DFT results

Q: What does DD-PBE0 on HSE06 geometries give for the Mg–N complex (Mg_C–N_C) in diamond (C) (charge +1, spin 1, about C3v symmetry, nucleus: C with 4 C at 1.48 to 1.55 Å, 1.48 Å from the atom with the most spin, mean of 3 alike)?
A: The carbon-13 contact hyperfine coupling is -7.11 MHz, the dipolar ¹³C hyperfine coupling constant T (A∥ = a_iso + 2T) is 1.04 MHz and the Voronoi atomic spin population ρ is 0.004 electrons.

Task: estimate the hybrid DFT (HSE06) result for a vanadium-for-Si substitution neighboring a Si vacancy defect in 4H-CSi (4H polytype, charge -2, spin 1/2, on the hexagonal site of Si and the quasi-cubic site of Si, about C1 symmetry, nucleus: C with 3 Si at 1.82 to 1.83 Å, with the most spin) (remark: the ground state is unsure).
Answer: carbon-13 contact hyperfine coupling 120 MHz, dipolar ¹³C hyperfine coupling constant T (A∥ = a_iso + 2T) 54.5 MHz, Voronoi atomic spin population ρ 0.620 electrons, spin-up minus spin-down s occupation in the atom's PAW sphere 0.027 electrons and N_p↑ − N_p↓ in the atom's PAW sphere 0.310 electrons